{"compound": "hexagonal MnB2 (manganese diboride)", "space_group": "P6/mmm", "system": "under biaxial strain of -1.6% in the (0001) plane", "method": "DFT-LDA", "electronic density of states near the Fermi level (within about 0.4 eV) [states/eV per atom]": 0.340, "largest local spin magnetic moment μ_spin [μB]": 1.930, "experiment": "unstrained MnB2 (P6/mmm): ordered moment = 2.6 μB (for Mn, 77 K)"}
{"compound": "Ni7Si4", "space_group": "P-6m2", "system": "+0.5% biaxial strain in the (0001) plane", "method": "GGA-PBEsol", "electronic density of states near the Fermi level (within about 0.4 eV) [states/eV per atom]": 0.484, "E_strain [meV per atom]": 0.732, "average in-plane normal stress (+ tensile, − compressive) [GPa]": 2.362}
{"compound": "hexagonal InNb4C3", "space_group": "P6_3/mmc", "system": "+1.6% uniaxial deformation along [0001]", "method": "r²SCAN", "electronic density of states near the Fermi level (within about 0.4 eV) [states/eV per atom]": 0.270, "E_strain [meV per atom]": 3.292, "uniaxial stress σ (positive in tension) [GPa]": 4.828}
{"compound": "VSn2", "space_group": "Fddd", "method": "GGA-PBE", "electronic density of states near the Fermi level (within about 0.4 eV) [states/eV per atom]": 0.684}
{"compound": "orthorhombic Ni3CoSi2", "space_group": "Pmc2_1", "method": "DFT-LDA", "electronic density of states near the Fermi level (within about 0.4 eV) [states/eV per atom]": 0.493}
{"compound": "trigonal Co5HgO6", "space_group": "P3m1", "system": "at p = 8 GPa", "method": "GGA-PBE", "electronic density of states near the Fermi level (within about 0.4 eV) [states/eV per atom]": 0.961, "electron spin polarization in an energy window around E_F [%]": -29.18, "largest local spin magnetic moment μ_spin [μB]": 2.233}
{"compound": "orthorhombic V2WNbO8", "space_group": "Cmm2", "system": "FM spin arrangement", "method": "GGA-PBEsol", "electronic density of states near the Fermi level (within about 0.4 eV) [states/eV per atom]": 0.432, "electron spin polarization in an energy window around E_F [%]": 10.35}
{"compound": "RhCo3Ni4Al8", "space_group": "P4/mmm", "system": "+2.25% shear strain between [110] and [001]", "method": "GGA-PBE", "electronic density of states near the Fermi level (within about 0.4 eV) [states/eV per atom]": 0.506}
{"compound": "orthorhombic Sn2Li7", "space_group": "Cmmm", "system": "+0.5% uniaxial deformation along [010]", "method": "DFT-LDA", "electronic density of states near the Fermi level (within about 0.4 eV) [states/eV per atom]": 0.166}
{"compound": "W2MoN3", "space_group": "Imm2", "system": "+2.4% biaxial strain in the (001) plane", "method": "GGA-PBEsol", "electronic density of states near the Fermi level (within about 0.4 eV) [states/eV per atom]": 0.555, "E_strain [meV per atom]": 27.06, "average in-plane normal stress (+ tensile, − compressive) [GPa]": 17.47}
{"compound": "cubic SnTe2 (tin ditelluride)", "space_group": "Fd-3m", "method": "GGA-PBEsol", "electronic density of states near the Fermi level (within about 0.4 eV) [states/eV per atom]": 0.679}
{"compound": "orthorhombic In10Rh2ZrCa", "space_group": "Pmmm", "method": "GGA-PBEsol", "electronic density of states near the Fermi level (within about 0.4 eV) [states/eV per atom]": 0.420}